Relaxed structures from a DFT study of Mn on Ga's site at the Ga core of the Lomer edge dislocation in GaAs (F-43m)

They can include metastable forms and reference structures, such as a clean host or a free molecule. Learned potentials proposed many of the starting structures, and made any amorphous part.

The defect in the dipole's cell (As280Ga279Mn, net moment 4 μB), relaxed in r2SCAN:
560
Lattice="19.9079 -20.1493 -2.0116 19.9108 20.1493 1.9971 0 0 16.0337" pbc="T T T"
Ga 19.951 -18.008 -0.009
As 22.044 -16.569 -0.011
As 18.072 -16.517 -0.01
Ga 20.441 -12.256 -0.011
Ga 24.433 -12.286 -0.011
Ga 16.549 -12.151 -0.012
Ga 12.63 -11.979 -0.006
As 26.512 -10.885 -0.01
As 18.533 -10.759 -0.009
As 22.453 -10.816 -0.011
As 10.614 -10.672 -0.005
As 14.641 -10.684 -0.01
Ga 8.627 -6.67 -0.004
Ga 12.597 -6.676 -0.006
Ga 16.498 -6.566 -0.007
Ga 20.367 -6.479 -0.009
Ga 24.377 -6.471 -0.01
Ga 28.467 -6.378 -0.011
Ga 32.581 -6.379 -0.011
As 10.613 -5.362 -0.004
As 6.721 -5.215 -0.006
As 14.503 -5.226 -0.005
As 18.355 -5.039 -0.007
As 22.317 -5.029 -0.009
As 26.355 -4.976 -0.01
As 34.689 -4.979 -0.011
As 30.523 -4.855 -0.011
Ga 9.397 -1.234 -0.004
Ga 11.832 -1.237 -0.003
Ga 1.53 -0.776 0.001
Ga 5.546 -0.813 -0.005
Ga 15.678 -0.822 -0.006
Ga 19.692 -0.743 -0.007
Ga 23.727 -0.699 -0.009
Ga 37.322 -0.704 -0.017
Ga 27.818 -0.621 -0.01
Ga 33.23 -0.623 -0.013
As 19.552 -19.405 1.996
Ga 18.292 -15.099 1.995
Ga 22.26 -15.147 1.994
As 20.329 -13.678 1.994
As 24.347 -13.74 1.994
As 16.476 -13.522 1.997
Ga 18.53 -9.366 1.996
Ga 22.454 -9.37 1.994
Ga 26.5 -9.394 1.994
Ga 10.613 -9.329 2
Ga 14.63 -9.339 1.997
As 8.603 -8.013 2
As 12.626 -8.02 1.998
As 16.578 -7.937 1.997
As 20.47 -7.903 1.996
As 24.463 -7.931 1.994
As 28.511 -7.876 1.993
Ga 10.615 -4.029 2
Ga 6.841 -3.858 2.001
Ga 14.387 -3.863 1.999
Ga 18.16 -3.626 1.997
Ga 22.13 -3.598 1.995
Ga 26.22 -3.521 1.994
Ga 34.829 -3.522 1.992
Ga 30.525 -3.362 1.993
As 8.791 -2.511 1.999
As 12.439 -2.513 2.001
As 5.117 -2.209 2
As 16.111 -2.214 1.998
As 20.048 -2.149 1.997
As 24.058 -2.118 1.996
As 36.989 -2.119 1.99
As 28.222 -2.024 1.994
As 32.826 -2.025 1.992
Ga 8.182 1.911 2.001
Ga 13.049 1.911 1.999
Ga 4.052 2.09 1.994
Ga 17.18 2.098 1.997
Ga 21.191 2.145 1.997
Ga 25.128 2.206 1.996
Ga 35.922 2.202 1.988
Ga 28.791 2.682 1.993
Ga 32.257 2.681 1.993
As 10.618 3.107 2.001
As 6.241 3.468 2
As 14.993 3.466 1.999
As 19.098 3.584 1.998
As 23.068 3.637 1.997
As 26.769 3.933 1.995
As 34.281 3.931 1.992
As 30.524 4.279 1.994
Ga 8.606 7.724 2.004
Ga 12.635 7.719 2.001
Ga 16.711 7.865 1.999
Ga 20.702 7.901 1.997
Ga 24.594 8.009 1.995
Ga 28.508 8.173 1.993
As 10.62 9.247 2.002
As 14.631 9.264 1.999
As 18.688 9.337 1.998
As 22.609 9.398 1.996
As 26.5 9.474 1.994
Ga 24.637 13.597 1.992
Ga 16.755 13.67 2.005
Ga 20.769 13.677 1.999
As 18.806 15.105 2.011
As 22.777 15.126 1.991
Ga 19.95 -18.007 3.999
As 22.043 -16.568 3.999
As 18.072 -16.516 3.999
Ga 20.441 -12.256 4
Ga 24.433 -12.286 3.998
Ga 16.548 -12.15 4.005
Ga 12.629 -11.978 4.004
As 26.512 -10.885 3.997
As 18.532 -10.759 4.002
As 22.453 -10.816 3.999
As 10.613 -10.671 4.005
As 14.64 -10.683 4.004
Ga 8.63 -6.672 4.006
Ga 12.599 -6.676 4.002
Ga 16.498 -6.566 4.001
Ga 20.367 -6.479 4
Ga 24.377 -6.471 3.998
Ga 28.468 -6.379 3.997
Ga 32.582 -6.379 3.997
As 10.615 -5.363 4.003
As 6.725 -5.22 4.006
As 14.504 -5.226 4.003
As 18.355 -5.04 4.001
As 22.317 -5.029 4
As 26.355 -4.976 3.998
As 34.692 -4.977 3.996
As 30.524 -4.855 3.997
Ga 9.398 -1.236 4.003
Ga 11.833 -1.237 4.005
Ga 5.549 -0.821 4.007
Ga 15.678 -0.822 4.002
Ga 1.54 -0.742 4.008
Ga 19.691 -0.743 4.001
Ga 23.727 -0.699 4
Ga 37.323 -0.701 3.994
Ga 27.818 -0.621 3.998
Ga 33.231 -0.622 3.996
As 7.747 0.53 4.005
As 13.482 0.53 4.003
As 3.675 0.697 4.007
As 17.555 0.694 4.001
As 21.586 0.744 4.001
As 25.622 0.817 4
As 35.428 0.816 3.994
As 29.28 1.344 3.998
As 31.768 1.344 3.997
Ga 10.618 4.634 4.004
Ga 6.404 4.907 4.005
Ga 14.831 4.909 4.003
Ga 18.885 5.008 4.002
Ga 22.85 5.054 4.001
Ga 26.678 5.307 3.999
Ga 34.371 5.304 3.996
Ga 30.523 5.58 3.998
As 8.583 6.215 4.005
As 12.652 6.213 4.003
As 16.795 6.411 4.003
As 20.814 6.477 4.002
As 24.664 6.632 4
As 28.513 6.84 3.999
As 32.534 6.838 3.996
Ga 10.619 10.751 4.005
Ga 14.639 10.751 4.005
Ga 18.687 10.781 4.003
Ga 22.61 10.791 4.001
Ga 26.511 10.821 3.998
As 16.672 12.212 4.007
As 20.67 12.25 4.002
As 24.559 12.224 3.997
As 12.631 12.274 4.004
Ga 19.007 16.548 4.005
Ga 22.978 16.526 4.003
As 21.088 17.998 4.015
As 19.554 -19.411 5.998
Ga 18.3 -15.112 6.011
Ga 22.261 -15.149 6.006
As 20.33 -13.68 6.005
As 24.35 -13.74 6.001
As 16.482 -13.531 6.011
Ga 18.531 -9.364 6.006
Ga 22.455 -9.371 6.003
Ga 26.501 -9.395 6.002
Ga 10.612 -9.329 6.01
Ga 14.628 -9.335 6.008
As 8.602 -8.012 6.011
As 12.623 -8.017 6.008
As 16.579 -7.936 6.006
As 20.471 -7.903 6.004
As 24.463 -7.931 6.002
As 28.511 -7.876 6.001
Ga 10.616 -4.029 6.007
Ga 6.842 -3.858 6.011
Ga 14.387 -3.863 6.007
Ga 18.16 -3.626 6.005
Ga 22.13 -3.598 6.004
Ga 26.22 -3.521 6.002
Ga 34.829 -3.522 6.001
Ga 30.525 -3.362 6.001
As 8.791 -2.51 6.008
As 12.44 -2.513 6.009
As 5.117 -2.209 6.014
As 16.111 -2.214 6.006
As 20.048 -2.149 6.005
As 24.058 -2.118 6.004
As 36.989 -2.119 5.999
As 28.222 -2.024 6.002
As 32.826 -2.025 6
Ga 8.182 1.911 6.01
Ga 13.049 1.911 6.007
Ga 4.052 2.091 6.019
Ga 17.18 2.098 6.005
Ga 21.191 2.145 6.005
Ga 25.128 2.206 6.004
Ga 35.922 2.203 5.999
Ga 28.791 2.682 6.002
Ga 32.257 2.682 6.001
As 10.618 3.107 6.008
As 6.241 3.469 6.01
As 14.993 3.466 6.007
As 19.098 3.584 6.006
As 23.068 3.637 6.005
As 26.769 3.934 6.003
As 34.281 3.931 6
As 30.524 4.279 6.002
Ga 8.606 7.723 6.005
Ga 12.634 7.717 6.007
Ga 16.711 7.864 6.007
Ga 20.703 7.9 6.006
Ga 24.596 8.009 6.005
Ga 28.507 8.175 6.004
As 10.62 9.246 6.006
As 14.629 9.26 6.007
As 18.689 9.336 6.007
As 22.61 9.397 6.005
As 26.499 9.477 6.005
Ga 24.643 13.588 6.006
Ga 16.761 13.676 6.008
Ga 20.771 13.673 6.007
As 18.818 15.117 6.007
As 22.785 15.111 6.007
Ga 19.974 -18.043 8.02
As 22.058 -16.578 8.006
As 18.089 -16.539 8.017
Ga 20.442 -12.256 8.009
Ga 24.435 -12.288 8.007
Ga 16.548 -12.148 8.012
Ga 12.63 -11.978 8.013
As 26.512 -10.885 8.006
As 18.533 -10.759 8.01
As 22.454 -10.817 8.007
As 10.613 -10.672 8.014
As 14.64 -10.682 8.012
Ga 8.627 -6.67 8.016
Ga 12.597 -6.674 8.012
Ga 16.498 -6.566 8.01
Ga 20.367 -6.478 8.008
Ga 24.377 -6.471 8.007
Ga 28.467 -6.379 8.006
Ga 32.58 -6.38 8.004
As 10.611 -5.36 8.013
As 6.721 -5.214 8.018
As 14.504 -5.226 8.011
As 18.355 -5.039 8.009
As 22.318 -5.029 8.008
As 26.355 -4.976 8.006
As 34.688 -4.979 8.003
As 30.523 -4.856 8.005
Ga 9.398 -1.235 8.012
Ga 11.833 -1.237 8.013
Ga 1.529 -0.771 8.016
Ga 5.546 -0.812 8.019
Ga 15.678 -0.822 8.01
Ga 19.692 -0.743 8.009
Ga 23.727 -0.699 8.008
Ga 37.321 -0.703 8.006
Ga 27.818 -0.621 8.007
Ga 33.23 -0.623 8.005
As 7.75 0.533 8.015
As 13.482 0.529 8.011
As 3.669 0.702 8.03
As 17.555 0.694 8.009
As 21.586 0.744 8.009
As 25.622 0.817 8.008
As 35.427 0.814 8.003
As 29.281 1.344 8.006
As 31.768 1.343 8.005
Ga 10.623 4.637 8.009
Ga 6.42 4.924 8.004
Ga 14.833 4.909 8.011
Ga 18.885 5.008 8.01
Ga 22.851 5.053 8.01
Ga 26.679 5.307 8.008
Ga 34.373 5.302 8.006
Ga 30.525 5.579 8.006
As 8.593 6.224 8.008
As 12.655 6.214 8.012
As 16.796 6.411 8.012
As 20.814 6.477 8.011
As 24.665 6.632 8.009
As 28.515 6.839 8.008
As 32.536 6.836 8.006
Ga 10.618 10.748 8.011
Ga 14.639 10.75 8.01
Ga 18.687 10.781 8.012
Ga 22.61 10.791 8.01
Ga 26.51 10.822 8.012
As 16.672 12.212 8.008
As 24.558 12.225 8.014
As 12.63 12.273 8.011
As 20.67 12.25 8.011
Ga 19.007 16.548 8.009
Ga 22.979 16.527 8.011
As 21.088 17.999 7.997
As 19.571 -19.474 10.009
Ga 22.263 -15.155 10.011
Ga 18.3 -15.111 10.012
As 20.333 -13.682 10.012
As 24.35 -13.742 10.011
As 16.482 -13.53 10.014
Ga 18.531 -9.363 10.013
Ga 22.455 -9.371 10.011
Ga 26.501 -9.395 10.01
Ga 10.613 -9.329 10.018
Ga 14.627 -9.334 10.015
As 8.601 -8.013 10.019
As 12.623 -8.016 10.016
As 16.578 -7.935 10.014
As 20.471 -7.902 10.013
As 24.464 -7.931 10.011
As 28.511 -7.876 10.01
Ga 10.61 -4.028 10.017
Ga 6.833 -3.851 10.023
Ga 14.387 -3.864 10.014
Ga 18.16 -3.626 10.013
Ga 22.13 -3.597 10.012
Ga 26.22 -3.521 10.011
Ga 34.825 -3.524 10.007
Ga 30.524 -3.362 10.009
As 8.786 -2.505 10.018
As 12.439 -2.516 10.015
As 5.11 -2.192 10.031
As 16.111 -2.214 10.014
As 20.048 -2.149 10.014
As 24.058 -2.118 10.012
As 36.982 -2.13 10.003
As 28.222 -2.024 10.011
As 32.822 -2.027 10.008
Ga 8.204 1.92 10.014
Ga 13.053 1.911 10.015
Ga 4.114 2.127 10.024
Ga 17.181 2.098 10.014
Ga 21.192 2.145 10.013
Ga 25.129 2.205 10.013
Ga 35.927 2.196 10.01
Ga 28.793 2.682 10.011
Ga 32.261 2.68 10.01
As 10.627 3.113 10.015
As 6.277 3.494 10.006
As 14.995 3.467 10.016
As 19.099 3.584 10.015
As 23.069 3.637 10.014
As 26.77 3.933 10.012
As 34.287 3.927 10.009
As 30.528 4.278 10.01
Ga 8.607 7.724 10.016
Ga 12.636 7.719 10.016
Ga 16.711 7.865 10.016
Ga 20.702 7.9 10.015
Ga 24.594 8.009 10.013
Ga 28.508 8.173 10.012
As 10.621 9.246 10.016
As 14.631 9.264 10.016
As 18.688 9.337 10.016
As 22.609 9.398 10.015
As 26.5 9.474 10.015
Ga 24.636 13.599 10.021
Ga 16.755 13.669 10.01
Ga 20.769 13.678 10.015
As 18.806 15.105 10.003
As 22.776 15.13 10.025
Ga 19.978 -18.048 12.004
As 22.06 -16.579 12.015
As 18.091 -16.544 12.005
Ga 20.442 -12.256 12.014
Ga 24.435 -12.288 12.014
Ga 16.548 -12.148 12.016
Ga 12.63 -11.979 12.02
As 26.513 -10.885 12.015
As 18.533 -10.759 12.017
As 22.455 -10.817 12.015
As 10.613 -10.672 12.021
As 14.64 -10.682 12.018
Ga 8.626 -6.67 12.023
Ga 12.596 -6.673 12.02
Ga 16.497 -6.565 12.018
Ga 20.367 -6.478 12.016
Ga 24.377 -6.471 12.015
Ga 28.468 -6.379 12.014
Ga 32.582 -6.379 12.014
As 10.61 -5.36 12.021
As 6.719 -5.216 12.023
As 14.503 -5.224 12.02
As 18.355 -5.039 12.018
As 22.317 -5.029 12.016
As 26.355 -4.976 12.015
As 34.69 -4.978 12.013
As 30.523 -4.855 12.014
Ga 9.408 -1.239 12.022
Ga 11.842 -1.244 12.022
Ga 5.569 -0.777 12.025
Ga 15.68 -0.822 12.019
Mn 1.676 -0.738 12.025
Ga 19.692 -0.743 12.018
Ga 23.728 -0.699 12.017
Ga 37.324 -0.719 12.011
Ga 27.818 -0.622 12.015
Ga 33.229 -0.626 12.013
As 7.78 0.544 12.022
As 13.484 0.529 12.02
As 17.556 0.694 12.018
As 21.586 0.744 12.017
As 3.728 0.782 12.023
As 25.623 0.817 12.017
As 35.43 0.805 12.011
As 29.282 1.343 12.014
As 31.77 1.342 12.014
Ga 10.624 4.638 12.021
Ga 6.42 4.921 12.022
Ga 14.834 4.91 12.02
Ga 18.886 5.008 12.019
Ga 22.851 5.053 12.018
Ga 26.679 5.306 12.016
Ga 34.373 5.302 12.013
Ga 30.526 5.578 12.014
As 8.594 6.224 12.021
As 12.656 6.215 12.021
As 16.797 6.412 12.02
As 20.814 6.477 12.019
As 24.664 6.631 12.017
As 28.516 6.838 12.016
As 32.537 6.836 12.013
Ga 10.619 10.749 12.021
Ga 14.642 10.755 12.021
Ga 18.686 10.784 12.02
Ga 22.607 10.794 12.018
Ga 26.508 10.822 12.018
As 16.674 12.219 12.021
As 24.557 12.225 12.021
As 12.63 12.274 12.021
As 20.667 12.255 12.02
Ga 19.006 16.539 11.994
Ga 22.945 16.569 12.029
As 21.018 18.021 12.018
As 19.556 -19.413 14.026
Ga 22.262 -15.15 14.016
Ga 18.302 -15.115 14.012
As 20.331 -13.681 14.018
As 24.35 -13.74 14.019
As 16.483 -13.533 14.016
Ga 18.531 -9.364 14.021
Ga 22.455 -9.37 14.019
Ga 26.501 -9.395 14.019
Ga 10.613 -9.329 14.025
Ga 14.627 -9.335 14.022
As 8.602 -8.013 14.026
As 12.623 -8.017 14.023
As 16.578 -7.935 14.022
As 20.471 -7.903 14.021
As 24.463 -7.931 14.019
As 28.511 -7.876 14.019
Ga 10.609 -4.029 14.026
Ga 14.387 -3.863 14.024
Ga 6.831 -3.85 14.024
Ga 18.16 -3.626 14.022
Ga 22.13 -3.597 14.021
Ga 26.22 -3.521 14.019
Ga 34.826 -3.523 14.018
Ga 30.524 -3.362 14.018
As 8.786 -2.507 14.024
As 12.437 -2.517 14.03
As 5.108 -2.194 14.018
As 16.111 -2.214 14.023
As 20.048 -2.149 14.022
As 24.057 -2.118 14.021
As 36.983 -2.131 14.019
As 28.222 -2.024 14.019
As 32.823 -2.026 14.018
Ga 8.205 1.92 14.03
Ga 13.053 1.911 14.025
Ga 4.115 2.125 14.024
Ga 17.181 2.098 14.022
Ga 21.192 2.145 14.022
Ga 25.129 2.205 14.021
Ga 35.927 2.194 14.011
Ga 28.793 2.682 14.018
Ga 32.261 2.679 14.018
As 10.628 3.114 14.028
As 6.278 3.494 14.037
As 14.995 3.467 14.024
As 19.099 3.584 14.023
As 23.069 3.637 14.022
As 26.77 3.933 14.02
As 34.287 3.926 14.016
As 30.528 4.277 14.018
Ga 8.607 7.724 14.027
Ga 12.636 7.719 14.025
Ga 16.711 7.866 14.024
Ga 20.702 7.901 14.023
Ga 24.594 8.01 14.021
Ga 28.508 8.173 14.019
As 10.621 9.247 14.026
As 14.631 9.265 14.025
As 18.688 9.338 14.024
As 22.608 9.399 14.022
As 26.5 9.474 14.021
Ga 24.63 13.602 14.022
Ga 16.766 13.683 14.024
Ga 20.764 13.685 14.023
As 18.814 15.13 14.024
As 22.771 15.133 14.024
As 7.75 0.533 16.028
As 13.483 0.529 16.029
As 3.669 0.7 16.017
As 17.555 0.694 16.027
As 21.586 0.744 16.026
As 25.622 0.817 16.026
As 35.427 0.814 16.019
As 29.281 1.344 16.023
As 31.768 1.343 16.023
Ga 10.624 4.638 16.033
Ga 6.42 4.924 16.04
Ga 14.833 4.91 16.029
Ga 18.885 5.008 16.027
Ga 22.85 5.053 16.026
Ga 26.679 5.306 16.024
Ga 34.373 5.301 16.019
Ga 30.526 5.578 16.022
As 8.594 6.224 16.035
As 12.656 6.215 16.03
As 16.797 6.412 16.028
As 20.814 6.477 16.027
As 24.664 6.632 16.025
As 28.516 6.838 16.023
As 32.537 6.835 16.021
Ga 10.619 10.749 16.031
Ga 14.642 10.755 16.029
Ga 18.686 10.785 16.028
Ga 22.607 10.794 16.026
Ga 26.509 10.822 16.024
As 16.674 12.219 16.028
As 24.557 12.225 16.023
As 12.63 12.274 16.03
As 20.667 12.255 16.026
Ga 22.944 16.566 16.023
As 21.02 18.018 16.026
Ga 19.008 16.539 16.054
